First-principles data

[r2SCAN] HgCdMg2Te4 in No. 6: hole mass (harmonic mean over directions) = 0.366 m_e, highest zone-centre vibration of the computed cell = 265.6 cm⁻¹, energy of mixing from MgCdTe2 and MgHgTe2 in the Amm2 structure = 0.044 meV/atom
[r2SCAN] BaCaLi2P2 in P-3m1: density = 3.174 g/cm³, mean distance to the nearest neighbour = 2.762 Å, lattice constant a = 4.420 Å, lattice constant c = 7.828 Å, mean distance from the Li site to its 3 nearest neighbours = 2.567 Å